Simulation summary

Crystal & Space group & System & Theory & Remark & Result \\
\hline
MgO & Fm-3m & Ga on Mg's site next to a vacancy of Mg, charge +1, spin 1, about C2v symmetry & r2SCAN on HSE06 geometries & - & spin population summed over all Ga atoms 0.00 electrons; spin population summed over all Mg atoms -0.04 electrons; spin population summed over all O atoms 2.04 electrons \\
wurtzite GaN & - & Os_Ga defect, net charge 0, electron spin 1/2, roughly Cs local symmetry & HSE06 hybrid DFT & - & spin population summed over all Ga atoms 0.10 electrons; spin population summed over all N atoms 0.27 electrons; spin population summed over all Os atoms 0.64 electrons \\
zinc-blende GaP & - & nearest-neighbor O_P–H_i pair, net charge +1, electron spin 1/2, roughly Cs local symmetry & r2SCAN on HSE06 geometries & this charge is never the stable one & spin population summed over all Ga atoms 0.43 electrons; spin population summed over all H atoms 0.24 electrons; spin population summed over all O atoms 0.08 electrons; spin population summed over all P atoms 0.25 electrons \\